| compound | case | functional | remark | Arrhenius activation energy of molecular desorption (250 °C) [eV] | log10 of the prefactor of molecular desorption in s⁻¹ (250 °C) | log10 of the rate constant of molecular desorption in s⁻¹ (150 °C) | log10 of the rate constant of molecular desorption in s⁻¹ (250 °C) | log10 of the rate constant of molecular desorption in s⁻¹ (350 °C) |
|---|---|---|---|---|---|---|---|---|
| bare amorphous HfO2 surface | bis(ethylcyclopentadienyl)ruthenium adsorbed on a full inhibitor layer of (dimethylamino)trimethylsilane (bound by SiMe3(NMe2) → SiC3H9* + C2H6N*; 0.8 per nm²), 1.19 nm² supercell | transition-state theory on r2SCAN+rVV10 | not checked against measurements; one patch of a glass that a learned potential made; with estimated vibrations | 1.01 | 18.2 | 6.1 | 8.5 | 10.0 |